crystal	space group	system	theory	remark	result
Al₃Mg	Cmmm, orthorhombic	+3% (001) biaxial strain	MEAM (force field)	-	volume per atom 18.8 Å^3/atom
OsGe	P213	+1.6% biaxial strain in the (111) plane	DFT-PBEsol	-	ΔE vs. the undeformed cell 9.543 meV atom⁻¹; avg. in-plane stress (+ = tension) 6.422 GPa
InPt₂YP	P4/nmm, tetragonal	P = 5 GPa	DFT-PBEsol	-	change in cell volume -3.425 %
GeHf₂O₆	C222, orthorhombic	-	DFT-PBEsol	-	volume per atom 22.1 Å^3/atom
MoO3	-	sheet, +1.5% biaxial strain in its plane	DFT-PBEsol	-	mh* (harmonic average over directions) 1.217 m_0; ΔE vs. the undeformed cell 3.173 meV atom⁻¹
ordered Zn₀.₅Hg₀.₅S	P3m1, trigonal	-	optB88-vdW	without LO-TO splitting	top zone-centre optical mode 314 cm^-1
Cd₄Mg₂Se₃Te₃	P3m1, trigonal	-	DFT-HSE06	-	theoretical direct band gap 1.358 eV
Nb₃Zr₂N₅	I4/mmm, tetragonal	-	AM05	-	density of electronic states g(E) within roughly 0.2 eV on either side of the Fermi level 0.403 states/eV per atom
MoW₂S₅Se	-	sheet	HSE06@PBE	-	theoretical energy band gap 2.27 eV
Ga₂CuAuO₄	P-6m2, hexagonal	P = 9 GPa	DFT (LDA)	-	volume per atom 10.7 Å^3/atom
TiLi₂TeO₆	R3, rhombohedral	-	DFT-PBEsol	-	heat of formation -2.03 eV per atom
AuPd	R-3m, rhombohedral	-1.5% (10-10) biaxial strain	DFT-PBEsol	-	volume per atom 15.5 Å^3/atom